Computed values

Crystal; Symmetry; Method; Remark; Result
yttrium vanadium oxide (Y₃VO₆); No. 148; Boltzmann equation in r2SCAN+U; without scattering by spins; "ratio of the best direction's lattice thermal conductivity to the worst's at 300 K by the Boltzmann equation in r2SCAN+U 1.06; lattice thermal conductivity in its worst direction at 300 K by the Boltzmann equation in r2SCAN+U 4.34 W/(m K); mean lattice thermal conductivity in r2SCAN+U at 300 K 4.50 W/(m K)"
MgMnTeO₆; No. 149; Boltzmann equation in r2SCAN+U; without scattering by spins; "ratio of the best direction's lattice thermal conductivity to the worst's at 300 K by the Boltzmann equation in r2SCAN+U 2.47; lattice thermal conductivity in its worst direction at 300 K by the Boltzmann equation in r2SCAN+U 6.75 W/(m K); mean lattice thermal conductivity in r2SCAN+U at 300 K 13.3 W/(m K)"
WSi₂O₆; No. 15; Boltzmann equation in r2SCAN+U; without scattering by spins; "ratio of the best direction's lattice thermal conductivity to the worst's at 300 K by the Boltzmann equation in r2SCAN+U 1.83; lattice thermal conductivity in its worst direction at 300 K by the Boltzmann equation in r2SCAN+U 4.22 W/(m K); mean lattice thermal conductivity in r2SCAN+U at 300 K 5.70 W/(m K)"
Mg2VO3; C2/m; Boltzmann equation in r2SCAN+U; without scattering by spins; "ratio of the best direction's lattice thermal conductivity to the worst's at 300 K by the Boltzmann equation in r2SCAN+U 1.25; lattice thermal conductivity in its worst direction at 300 K by the Boltzmann equation in r2SCAN+U 21.82 W/(m K); mean lattice thermal conductivity at 300 K by the Boltzmann equation in r2SCAN+U 24.67 W/(m K); mean lattice thermal conductivity in r2SCAN+U at 300 K in grains of 20 nm 8.5 W/(m K)"
bismuth nickel oxide (BiNiO₄); No. 109; Boltzmann equation in r2SCAN+U; without scattering by spins; "ratio of the best direction's lattice thermal conductivity to the worst's at 300 K by the Boltzmann equation in r2SCAN+U 1.56; lattice thermal conductivity in its worst direction at 300 K by the Boltzmann equation in r2SCAN+U 6.53 W/(m K); mean lattice thermal conductivity in r2SCAN+U at 300 K 7.74 W/(m K)"
aluminum molybdenum oxide (AlMoO₄); No. 65; Boltzmann equation in r2SCAN+U; without scattering by spins; "ratio of the best direction's lattice thermal conductivity to the worst's at 300 K by the Boltzmann equation in r2SCAN+U 1.31; lattice thermal conductivity in its worst direction at 300 K by the Boltzmann equation in r2SCAN+U 18.26 W/(m K); mean lattice thermal conductivity at 300 K by the Boltzmann equation in r2SCAN+U 21.78 W/(m K); mean lattice thermal conductivity in r2SCAN+U at 300 K in grains of 20 nm 9.0 W/(m K)"